DFT results

RbAuBr₃ (space group C2/m)
functional: r2SCAN+rVV10
average self-force constant of Rb: 16 N/m
average self-force constant of Au: 164 N/m
average self-force constant of Br: 67 N/m

RbTaCl6 (space group C2/c)
functional: r2SCAN+rVV10
remark: without LO-TO splitting
maximum zone-center phonon frequency (no LO-TO splitting): 381 1/cm

Sr(OH)₂·H₂O (space group Pmc2₁)
functional: r2SCAN+rVV10
r.m.s. amplitude of vibration of strontium parallel to the a axis at 298 K: 0.084 Å
rms displacement of Sr along the b axis at 298 K: 0.103 Å
square root of the c-axis mean-square displacement (MSD) of Sr at 298 K: 0.100 Å
r.m.s. amplitude of vibration of oxygen parallel to the a axis at 298 K: 0.112 Å
rms displacement of O along the b axis at 298 K: 0.117 Å
square root of the c-axis mean-square displacement (MSD) of O at 298 K: 0.131 Å

ThSe₃ (space group P2₁/m), for T = 300 K
functional: r2SCAN+rVV10
a-axis lattice thermal conductivity of a single 100 nm grain: 2.3 W/m·K
lattice thermal conductivity κL of an individual 100 nm crystallite along the b axis: 3.1 W/m·K
lattice contribution to the thermal conductivity along c within one grain of size 100 nm: 0.42 W/m·K

YNiSb (space group F-43m)
functional: r²SCAN
remark: signs depend on the cell's orientation
optical-phonon contribution to the Pockels tensor element r41: -0.73 pm/V

CeHf7O16 (space group P1)
functional: r²SCAN
remark: signs depend on the cell's orientation
second-order non-linear optical coefficient d16: -5.15 pm/V
second-order non-linear optical coefficient d23: 3.82 pm/V
second-order non-linear optical coefficient d13: 3.10 pm/V
second-order non-linear optical coefficient d12: -2.93 pm/V
second-order non-linear optical coefficient d11: 1.97 pm/V
second-order non-linear optical coefficient d31: -1.43 pm/V

Mg2ZnTe3 (space group Cc)
functional: r²SCAN
refractive index with the optical electric field at polar angle 69° from the z-axis and azimuthal angle 0° from the x-axis: 2.395
refractive index nb (E ∥ b): 2.395
refractive index with the optical electric field at polar angle 21° from the z-axis and azimuthal angle 180° from the x-axis: 2.409

SrPt₄As₆ (space group C2/c), p-type transport
functional: HSE06 with spin–orbit coupling
Seebeck coefficient at 900 K and a carrier concentration of 1e+18 cm⁻³: -22 μV/K
Seebeck coefficient at 900 K and a carrier concentration of 1e+19 cm⁻³: 285 μV/K
Seebeck coefficient at 900 K and a carrier concentration of 1e+20 cm⁻³: 270 μV/K
Seebeck coefficient at 900 K and a carrier concentration of 1e+21 cm⁻³: 97 μV/K

LuIrSi (space group Pnma), p-type transport
functional: HSE06 with spin–orbit coupling
Seebeck coefficient at 300 K and a carrier concentration of 1e+18 cm⁻³: -8 μV/K
Seebeck coefficient at 300 K and a carrier concentration of 1e+19 cm⁻³: -8 μV/K
Seebeck coefficient at 300 K and a carrier concentration of 1e+20 cm⁻³: -8 μV/K
Seebeck coefficient at 300 K and a carrier concentration of 1e+21 cm⁻³: 0 μV/K

wurtzite BP, p-type transport
functional: PBEsol on HSE06 bands with spin–orbit coupling
total DOS mass md* at T = 300 K: 0.50 m₀
effective density of states (300 K): 0.88 ×10¹⁹ per cm³
S (model, 1e18 cm⁻³, 300 K): 360 μV/K
modelled peak thermoelectric power factor at 300 K: 80 μW/(cm K²)
electronic dielectric constant: 8.30
static dielectric constant: 8.4

CdIn₂GeAs₄ (space group I4̄2m)
functional: r2SCAN with spin–orbit coupling
remark: The undoped crystal's own electrons and holes change the coefficient by 10 μV/K or more up to 10¹⁸ per cm³ at 300 K, up to 10¹⁹ at 600 K and up to 10¹⁹ at 900 K, and the second set's often at heavier doping and lower temperature too. Those values, of which some even have their sign reversed, hang on the gap, and on giving electrons and holes the same relaxation time. r2SCAN usually makes a gap too narrow. HSE06 gives these bands a gap of 0.44 eV
ni at 300 K: 8.1e+16 per cm³
ni at 600 K: 7.9e+17 per cm³
ni at 900 K: 2.7e+18 per cm³

MgTi₂O₂(PO₄)₂ (space group P2₁/c)
functional: r²SCAN
remark: without LO-TO splitting
maximum zone-center phonon frequency (no LO-TO splitting): 1161 1/cm

TeSO4 (space group Ima2)
functional: r²SCAN
nearest-neighbour S–O distance: 1.52 Å
nearest-neighbour Te–O distance: 1.90 Å

YCu₄In (space group F4̄3m)
functional: r2SCAN with spin–orbit coupling
remark: The undoped crystal's own electrons and holes change the coefficient by 10 μV/K or more up to 10²⁰ per cm³ at 300 K, up to 10²¹ at 600 K and up to 10²¹ at 900 K, and the second set's often at heavier doping and lower temperature too. Those values hang on the overlap, and on giving electrons and holes the same relaxation time. r2SCAN can close a real gap. HSE06 gives these bands no gap
relaxation-time-normalized electrical conductivity of the undoped crystal at 300 K: 17 ×10¹⁸ per Ω m s
relaxation-time-normalized electrical conductivity of the undoped crystal at 600 K: 23 ×10¹⁸ per Ω m s
relaxation-time-normalized electrical conductivity of the undoped crystal at 900 K: 32 ×10¹⁸ per Ω m s

SrSbO₂Cl (space group Cmcm)
functional: r²SCAN
root-mean-square displacement of Sr along one axis at 298 K: 0.095 Å
root-mean-square displacement of Sb along one axis at 298 K: 0.082 Å
root-mean-square displacement of O along one axis at 298 K: 0.096 Å
root-mean-square displacement of Cl along one axis at 298 K: 0.122 Å

ordered SnSe₀.₇₅S₀.₂₅ (space group Pm)
functional: r2SCAN+rVV10 and r2SCAN
remark: signs depend on the cell's orientation
piezoelectric strain tensor component d31: -6.4 pC/N
piezoelectric strain tensor component d32: 0.9 pC/N
piezoelectric strain tensor component d33: 7.9 pC/N
piezoelectric strain tensor component d35: 1.1 pC/N